First-principles data

[rev-vdW-DF2//r²SCAN+rVV10] Si0.5Ge0.5(100)-(2×1), with one Cl on each dimer atom, etch step (*Ge)(*Si)GeCl2 + H(g) → (*Si)GeHCl2 + *Ge• (H• breaking the Ge-Ge back bond; once the site has reacted with 1 Cl2), at a site with one Ge that starts bonded to Cl at 2.18, Cl at 2.27, Si at 2.44 and Ge at 2.52 Å, whose 2.52 Å bond breaks, 1.22 nm² cell (remark: not checked against measurements; includes the strain of a crowded layer; one random arrangement of the alloy): energy of adsorption before reaction (negative = favourable) = -0.07 eV, reaction energy from separated reactants to product at the most favorable site found = -1.94 eV
[r²SCAN+rVV10] H-covered diamond(111), neutral N atom on C's site, 0.88 nm² cell (remark: a carrier lies partly on the slab's underside; includes a rearrangement of the surface): change in the cell's outward dipole (with N in the second atomic layer, from the slab with N in the eighth atomic layer) = -0.08 e Å, change in the cell's outward dipole (with N in the third atomic layer, from the slab with N in the eighth atomic layer) = -0.23 e Å
[harmonic transition-state theory on r²SCAN+rVV10//rev-vdW-DF2] reaction Al(CH3)2Cl* → Al(CH3)2* + Cl* on Al/Co-terminated CoAl(110) precovered with 6.6 Cl per nm², 0.91 nm² cell (remark: the same calculation in rev-vdW-DF2 missed its lab check on clean surfaces' barriers; the energy of spin polarization is rev-vdW-DF2's; the program warned about an electronic state; the layer rearranges into a higher form than its reference, and a lower one may exist; any barrier to entering the layer is left out; no saddle, and the path may rise further; the slab's lower magnetic state isn't used; may be too fast, as any rise to the separated fragments isn't counted): log10 of the reactive sticking probability at 300 °C, assuming no blocking by the layer = -7.3
[ωB97X-D3(BJ)] Ti(CH3)Cl3 + SiH2Cl2 → Ti(SiHCl2)Cl3 + CH4 silylation transition state in the gas phase, singlet path: length of the breaking Ti–C bond = 2.21 Å, Mayer bond order (MBO) of the Ti–C bond being broken = 0.80, length of the breaking H–Si bond = 1.75 Å, Mayer bond order (MBO) of the H–Si bond being broken = 0.35, forming Ti–Si bond length = 2.70 Å, Mayer bond order between the bond-forming Ti and Si atoms = 0.52
[rev-vdW-DF2] bare Si(100), with buckled dimers (p(2×2)), band of the Hf-Cl stretch of Cl bonded to Hf (mixed with the motion of the slab's own bonds; the lower in wavenumber of 2 such; 2 modes per cell) at the reacting site after the step HfCl4 → HfCl3* + Cl*, 1.2 nm² cell (remark: not checked against measurements; the product may have lower forms; less sure, as it couples to atoms that were held): infrared intensity per cell for polarization perpendicular to the surface = 3.0 km/mol
[binary-encounter-Bethe (BEB) theory on G0W0 levels//ωB97X-D3(BJ)] gaseous SnH3(NMe2), name: (dimethylamido)trihydridotin (remark: not checked against measurements): total EI cross section (10 eV) = 0.276 Å², total EI cross section (12 eV) = 0.699 Å², total EI cross section (15 eV) = 2.36 Å², total EI cross section (20 eV) = 5.71 Å², total EI cross section (30 eV) = 10.3 Å², total EI cross section (50 eV) = 13.5 Å²
[DLPNO-CCSD(T)/CBS//B3LYP-D4 plus ωB97M-V/SMD solvation with no outer waters and a literature proton hydration energy] acid dissociation [Au(C3H3O4)(OH)]⁻ ⇌ [Au(C3H2O4)(OH)]²⁻ + H⁺ in aqueous solution, ligand, in any protonation state: malonate (remark: the same calculation in ωB97M-V/SMD missed its lab check; the method's mean absolute error on like measurements is 4.4 log units): pK_a at 25 °C = 9.9
[r2SCAN] substitutional Pd on the Ni site in amorphous Ni50Zr50, mean over sites (remark: this method missed its lab check; a learned potential made the glass; only 1 site gave a value; sites were chosen for an easy hop of the host's atom): Ea(vacancy hop) − Ea(Ni self-hop), from barrier difference minus vacancy binding = -0.05 eV
[r2SCAN] amorphous In-Ga-Zn oxide (In:Ga:Zn = 2:3:1), O atom (bonded to 2 In and 1 Ga; 3.97 Å from the defect) at an O vacancy (charge 0; the missing O was bonded to 2 In and 2 Ga; nearest metals In at 1.9 Å, Ga at 1.9 Å, Ga at 2.4 Å, In at 2.4 Å and In at 3.6 Å) (remark: not checked against measurements; a learned potential made the glass; with the core hole its sign may differ): O 1s XPS binding energy shift (initial-state approximation) referenced to the mean of all O sites in the defect-free film = 0.14 eV, initial-state O 1s core-level shift (CLS) from the same atom's binding energy in the pristine structure = 0.11 eV
[r²SCAN+rVV10] zinc and hafnium co-doped AlN, hexagonal BN-like polymorph with planarity enforced, 16.7% and 16.7% of cation sites respectively, clamped to the wurtzite phase's (0001) plane at +3% biaxial strain, one quasi-random Al32Zn8Hf8N48 cell: effective coordination number of N = 4.0, d_mean(N), bond length = 1.947 Å
[PBEsol] alpha-Al2O3 (space group R-3c), interstitial copper atom, charge +2, 1 unpaired electron (remark: sensitive to a small gap between the defect's levels): Cu–O bond-stretching force constant (2 nearest O neighbours) = 7.9 eV/Å², spring constant for stretching between copper and the 3rd to 4th closest oxygen atoms = 7.1 eV/Å², radial spring constant between copper and the 5th to 6th closest oxygen atoms = 4.6 eV/Å², Cu–Al bond-stretching force constant (2 nearest Al neighbours) = 9.2 eV/Å²
[binary-encounter-Bethe (BEB) theory on G0W0 levels//ωB97X-D3(BJ)] gaseous ScH, name: scandium monohydride (remark: not checked against measurements; a ground state's spin is unsure; spin-contaminated): total EI cross section (8 eV) = 0.714 Å², total EI cross section (10 eV) = 1.47 Å², total EI cross section (12 eV) = 2.40 Å², total EI cross section (15 eV) = 3.51 Å², total EI cross section (20 eV) = 4.71 Å², total EI cross section (30 eV) = 5.77 Å²